Computed values

r2SCAN meta-GGA predicts that LaMoB3 (P21/m) has an elastic stiffness constant C$_{46}$ of -1.0 GPa.

r2SCAN meta-GGA gives Mg4Ir2SnGe (P-6m2) an elastic stiffness constant C$_{11}$ of 220 GPa, an elastic stiffness constant C$_{12}$ of 118 GPa, an elastic stiffness constant C$_{13}$ of 46.8 GPa, an elastic stiffness constant C$_{33}$ of 147 GPa and an elastic stiffness constant C$_{44}$ of 51.8 GPa.

r2SCAN meta-GGA gives Ba$_6$NiPd$_2$Au (R3, #146) an elastic stiffness constant C$_{11}$ of 32.0 GPa, an elastic stiffness constant C$_{12}$ of 15.7 GPa, an elastic stiffness constant C$_{13}$ of 14.3 GPa, an elastic stiffness constant C$_{33}$ of 29.2 GPa, an elastic stiffness constant C$_{44}$ of 11.2 GPa and an elastic stiffness constant C$_{14}$ of -0.8 GPa.

r2SCAN meta-GGA predicts that CrWN2 (Amm2) has an elastic stiffness constant C$_{44}$ of 155 GPa, an elastic stiffness constant C$_{55}$ of 24.1 GPa and an elastic stiffness constant C$_{66}$ of 235 GPa.

r2SCAN+rVV10 predicts that chromium thiophosphate (C2/m, #12) has an elastic stiffness constant C$_{46}$ of 0.0 GPa.

r2SCAN+rVV10 predicts that BaAgSn$_2$S$_6$ (C2/c, #15) (remark: elastically unstable) has an elastic stiffness constant C$_{46}$ of 2.5 GPa.

r2SCAN meta-GGA predicts that cesium niobate (P2$_1$/c, #14) has an elastic stiffness constant C$_{46}$ of 2.9 GPa.

r2SCAN meta-GGA gives CaZnP (C2/m, #12) an elastic stiffness constant C$_{11}$ of 148 GPa, an elastic stiffness constant C$_{12}$ of 24.5 GPa, an elastic stiffness constant C$_{13}$ of 40.5 GPa, an elastic stiffness constant C$_{22}$ of 112 GPa, an elastic stiffness constant C$_{23}$ of 47.4 GPa and an elastic stiffness constant C$_{33}$ of 83.9 GPa.